First-principles data

Formula; Symmetry; Case; Functional; Remark; Result
WMoN2(100) surface; Imm2; 4.3 Å thick; DFT-PBEsol; -; DOS within ~0.2 eV of EF 0.658 states/eV per atom
TiVMnFe(110) surface; P4mm; 8.1 Å thick; DFT-PBEsol; doubtful; DOS within ~0.2 eV of EF 1.035 states/eV per atom
CoCu2(001) surface; I4/mmm; 5.5 Å thick; DFT-PBEsol; -; "DOS within ~0.2 eV of EF 0.904 states/eV per atom; DOS spin polarization near EF -59.68 %; maximum local spin moment 1.615 μ_B"
Hf6CN5(100) surface; C2/m; 20.3 Å thick; DFT (LDA); -; DOS within ~0.2 eV of EF 0.266 states/eV per atom